Li₅TaO₅ (C2/m)
functional: DFT-r2SCAN
total magnetic moment per atom: 0.00 μB per atom

ordered GeTe₀.₈₇₅S₀.₁₂₅ (R3m)
functional: r2SCAN+rVV10
total magnetic moment per atom: 0.00 μB per atom